Formula; Case; Theory; Remark; Result
MeCp adsorbed on Al-terminated D023-ZrAl3(110); -; optB88-vdW//rev-vdW-DF2; the same calculation in rev-vdW-DF2 missed its lab check; ΔEf [CH4(g)/H2(g) reference] 5.22 eV
C atom in an interstitial position near the boundary between nitrided SiO2 and 4H-SiC polar faces; 5.4 Å into the 4H-SiC from interface 2, the C face, (000-1), of 4H-SiC against nitrided SiO2, bonded to 1 C + 2 Si at charge +2, bonded to 4 Si at charge -2, Fermi level at the VBM of 4H-SiC, against graphite; HISS; "one site in one model; the defect moves or rebonds away from this site; its depth differs with its charge; not checked against measurements"; defect formation energy E_f for q = -2 13.01 eV
CH3O adsorbed on Mo(110) precovered with 2.3 (EtCp) per nm²; 1.75 nm² cell; r2SCAN+rVV10//rev-vdW-DF2; the same calculation in rev-vdW-DF2 missed its lab check on clean surfaces; ΔE_form with CH4, H2O and H2 gases as the energy reference -0.13 eV
CH3C adsorbed on Ni/Si-terminated NiSi(010) (axes b < a < c); -; optB88-vdW//rev-vdW-DF2; the same calculation in rev-vdW-DF2 missed its lab check; ΔEf [CH4(g)/H2(g) reference] 1.42 eV
one more H atom on NiAl(110) with Al/Ni termination and 12.8 H per nm² already adsorbed; A = 0.94 nm²; optB88-vdW//rev-vdW-DF2; the same calculation in rev-vdW-DF2 missed its lab check on clean surfaces; "ΔE_form, H2(g) reference -0.01 eV; ΔE_ads relative to the clean surface (positive = weaker adsorption) 0.24 eV"
CHOH(ad) on an Ir(111) slab preloaded with 1.2 C5H4Et groups per nm²; A = 1.61 nm²; rev-vdW-DF2; this method missed its lab check on clean surfaces; ΔE_form with CH4, H2O and H2 gases as the energy reference 1.05 eV
SiH2CH3* on Co/Si-terminated CoSi(100) bearing 1.3 pre-adsorbed N,N′-diisopropylacetamidinate (iPr-amd) ligands per nm²; 1.56 nm² cell, iPr-amd: N,N'-diisopropylacetamidinate; optB88-vdW//rev-vdW-DF2; the same calculation in rev-vdW-DF2 missed its lab check on clean surfaces; ΔE_form with CH4, SiH4 and H2 gases as the energy reference -0.96 eV
CH2OH adsorbed on Rh(111) precovered with 1.3 acac per nm²; 1.57 nm² cell, acac: acetylacetonate; r2SCAN+rVV10//rev-vdW-DF2; "the same calculation in rev-vdW-DF2 missed its lab check on clean surfaces; the slab's lower magnetic state isn't used"; ΔE_form with CH4, H2O and H2 gases as the energy reference 0.84 eV
atomic N coadsorbed with 2.9 preadsorbed PF3 per nm² on Ru(0001); A = 1.02 nm²; RPBE//rev-vdW-DF2; the same calculation in rev-vdW-DF2 missed its lab check on clean surfaces; "ΔEf [NH3(g)/H2(g) reference] 0.16 eV; ΔE_ads relative to the clean surface (positive = weaker adsorption) 0.10 eV"
Si vacancy near the interface of nitrided SiO2 on Si(110); in Si, 2.7 Å from interface 1, site coordinated by 4 Si, EF at the Si VBM, chemical potential referenced to Si; HISS; "one site in one model; not checked against measurements"; defect formation energy E_f for q = -1 5.04 eV
CH3CO on Al/Ru-terminated RuAl(110); -; rev-vdW-DF2; this method missed its lab check; ΔE_form with CH4, H2O and H2 gases as the energy reference 1.06 eV